Calculated properties

r²SCAN predicts that the (221) facet of Sc<sub>5</sub>Rh<sub>4</sub>Si<sub>10</sub> (P4/mbm) (half a layer of Si termination above Sc) has a work function of 3.91 eV.